DFT results

Ti3Cu4 (space group I4/mmm) by LDA (VWN) => total magnetic moment per atom 0.0 μB/atom
Ti2Mo5Co (space group Pmmm), +2% uniaxial strain along [100] by HSE => total magnetic moment per atom 0.2 μB/atom